{"formula": "Ge(111), with one Br on each top Ge atom", "case": "etch step (*Ge)3GeBr + H2O(g) → (*Ge)2GeBr(OH) + *GeH (H2O breaking the Ge-Ge back bond), 1.25 nm² cell", "xc": "HSE06-D3(BJ)//r²SCAN+rVV10 with a ωB97M-V cluster correction", "remark": "r2SCAN+rVV10 missed its lab check on barriers", "energy barrier from the adsorbed state [eV]": 2.88, "apparent activation barrier relative to the separated reactants [eV]": 2.75, "reverse activation energy [eV]": 1.36, "largest cumulative energy rise between any state and a later one on the reaction pathway [eV]": 2.88}
{"formula": "hydroxylated (0001) slab of hexagonal La₂O₃ bearing 10.0 OH per square nanometer of surface", "case": "reaction O-H* + O-La(C5H5)2* → (O)2La(C5H5)* + CpH (later ligand exchange; following O-H* + LaCp3 → O-La(C5H5)2* + CpH; the grafted La is bonded to one O and two OH of the surface), 1.20 nm² surface cell", "xc": "rev-vdW-DF2//r²SCAN+rVV10", "remark": "r2SCAN+rVV10 missed its lab check on barriers", "forward activation energy [eV]": 0.93, "reverse barrier from the adsorbed products [eV]": 0.04, "ΔE‡_overall, largest rise from any state to a subsequent one, desorption step included [eV]": 1.49}
{"formula": "bare anatase TiO2(101)", "case": "reaction ZnEt* → Zn* + Et* (further dissociation; following ZnEt2 → ZnEt* + Et*; the grafted Zn is bonded to two O of the surface), 1.16 nm² cell", "xc": "r²SCAN+rVV10", "remark": "not checked against measurements; a lower path may exist", "forward activation energy [eV]": 1.38, "reverse activation energy [eV]": 0.01}
{"formula": "β-Si₃N₄(0001) surface with 6.0 OH groups and 6.0 NH groups per nm²", "case": "etch step (*N)Si(OH)3 + H2O(g) + H2O(g) → *NH + H2O(g) + Si(OH)4(g) (H2O breaking the last Si-N back bond, with a second H2O as the proton's relay; once the site has reacted with 2 H2O), 1.50 nm² surface cell", "xc": "RPBE//r²SCAN+rVV10", "remark": "r2SCAN+rVV10 missed its lab check on barriers; a higher saddle may lie on the way; the reference surface relaxed to a lower form; the surface is metastable, as it has a lower form", "activation energy Ea with respect to the adsorbed reactant state [eV]": 2.29, "transition state energy ETS referenced to the free reactants [eV]": 1.75, "reverse barrier from the adsorbed products [eV]": 2.65}
{"formula": "InF₃(011̄2)", "case": "ligand transfer F* + AlCl(CH3)2 → CH3* + AlFCl(CH3), which hands CH3 to a top In atom (originally bonded to 6 F; already with 1 CH3 in place of as many F), 1.17 nm² surface cell", "xc": "rev-vdW-DF2//r²SCAN+rVV10", "remark": "r2SCAN+rVV10 missed its lab check on barriers; a higher saddle may lie on the way; a lower path may exist; the barrier may be largely the molecule's release from another site", "energy barrier from the adsorbed state [eV]": 2.53, "apparent activation barrier relative to the separated reactants [eV]": 0.39}
{"formula": "a-SiO₂ with 4.1 surface OH sites per nm²", "case": "etch step (*O)2SiF2 + HF(g) + iPrOH(g) → (*O)SiF3 + *OH + CH3(CH(CH3)(OH))(g) (HF breaking the Si-O back bond, with iPrOH as the proton's relay; once the site has reacted with 1 HF), fourfold-coordinated Si, initially 1.57/1.58 Å from its F neighbors and 1.60/1.61 Å from its O neighbors, 1.61 Å bond dissociates, 1.45 nm² simulation cell", "xc": "r²SCAN+rVV10", "remark": "this method missed its lab check on barriers; one patch of a glass that a learned potential made; one site of one small amorphous model; the surface is metastable, as it has a lower form", "activation energy Ea with respect to the adsorbed reactant state [eV]": 0.59, "ΔE_overall (maximum of later-state minus earlier-state energy, incl. desorption) [eV]": 1.08}
{"formula": "bare Si(111), with adatoms and rest atoms (2×2)", "case": "etch step SF6(g) → 2 F (each on 1 Si) + SF4 (near the surface, with no covalent bond to it), with the surface's Si-Si parted (SF6 breaking its S-F bond), 1.54 nm² cell", "xc": "HSE06-D3(BJ)//r²SCAN+rVV10", "remark": "not checked against measurements", "energy barrier from the adsorbed state [eV]": 0.97, "apparent activation barrier relative to the separated reactants [eV]": 0.70, "reverse activation energy [eV]": 4.95, "largest cumulative energy rise between any state and a later one on the reaction pathway [eV]": 0.97}
{"formula": "MgF₂(110)", "case": "ligand transfer F* + In(CH3)3 → CH3* + InF(CH3)2, which hands CH3 to a top Mg atom (originally bonded to 5 F), 1.58 nm² surface cell", "xc": "rev-vdW-DF2//r²SCAN+rVV10", "remark": "r2SCAN+rVV10 missed its lab check on barriers; no saddle was found; the ligand ends on another atom", "energy barrier from the adsorbed state [eV]": 2.49}